Computed values

RuMg2Sc3 (Cmmm) / DFT (r2SCAN) / dNN(Sc–Ru): 2.75 angstrom / dNN(Sc–Mg): 2.87 angstrom
CuMg3Y4 (P4/mmm) / DFT (r2SCAN) / dNN(Y–Cu): 3.05 angstrom / dNN(Y–Mg): 3.27 angstrom
Ir4YLaSi4 (P4/mmm) / DFT (r2SCAN) / dNN(Ir–Si): 2.40 angstrom / dNN(Y–Si): 3.14 angstrom / dNN(La–Si): 3.19 angstrom
Ga2MgSr6 (Immm) / DFT (r2SCAN) / Ga–Ga nearest-neighbor distance: 2.61 angstrom / dNN(Sr–Ga): 3.22 angstrom / dNN(Mg–Ga): 3.32 angstrom / dNN(Sr–Mg): 3.67 angstrom